Crystal & Symmetry & System & Theory & Remark & Result & lab value \\
\hline
monoclinic Sc$_2$Ti$_2$O$_7$ & #12 & -0.75% uniaxial deformation along [100] & GGA-PBEsol & - & longest Sc–X distance (X = first-shell neighbor) 2.161 Å; avg. transverse strain ε$_T$ 0.324 % & - \\
monoclinic Ge$_3$C & #8 & - & GFN1-xTB (tight binding) & - & Voigt–Reuss–Hill shear modulus 40.31 GPa; VRH Young's modulus 104.4 GPa; ν (Hill average) 0.294; longitudinal wave velocity of the polycrystalline aggregate 5.139 km s⁻¹; speed of sound (shear waves, polycrystal) 2.774 km s⁻¹; Θ$_D$ (elastic) 350.3 K & - \\
orthorhombic Cu$_5$NiSn$_2$ & #38 & at 2.5 GPa & GGA-PBEsol & - & N(E$_F$) 0.379 states/eV per atom & - \\
rhombohedral ordered GaP$_{0.5}$Sb$_{0.5}$ & #160 & constrained to the In$_2$PSb lattice & GGA-PBEsol & - & ⟨d$_{NN}$⟩ 2.586 Å; mean Ga-site bond distance (CN = 4) 2.685 Å & - \\
BiCl3 & - & sheet & WC & doubtful: it includes the strain energy of another functional's geometry & enthalpy of formation -1.02 eV/atom & - \\
cubic BaFeO3 & Pm-3m & no spin & GGA-PBE & doubtful & density of states within about 0.4 eV of the Fermi energy 1.266 states/eV per atom & - \\
TiAlSc2O6 & R32 & - & GGA-PBE & - & m$_h$* (harmonic average over directions) 3.967 m₀; largest on-site spin moment 0.732 Bohr magnetons & - \\
tetragonal Pb$_2$TiTaO$_6$ & #123 & - & GGA-PBEsol & - & density of states within about 0.2 eV of the Fermi energy 0.293 states/eV per atom; spin polarisation of the electronic states near the Fermi level 16.06 %; largest on-site spin moment 0.341 Bohr magnetons & - \\
fcc iron & #225 & - & GGA-PBEsol & not the ground state & net spin moment 0.43 μB/atom & Fe (fcc, Fm-3m): saturation moment per atom = 2.5 μB (film, metastable fcc, epitaxial, high-spin, lattice constant 3.65 A) \\
rhombohedral Pb$_6$C$_5$Ge & #146 & - & r2SCAN+rVV10 & - & density of states within about 0.4 eV of the Fermi energy 0.060 states/eV per atom & - \\
cubic RuCrCoSi & #216 & - & GGA-PBEsol & - & enthalpy of formation -0.33 eV/atom & - \\
trigonal titanium dioxide & #154 & constrained to the GeO$_2$ lattice & GGA-PBE & without LO-TO splitting & highest phonon wavenumber at q = 0 (without LO–TO splitting) 888 cm⁻¹ & unstrained TiO2 (rutile, P42/mnm): highest zone-centre phonon = 826 cm⁻¹ (B2g, highest Raman-active mode) \\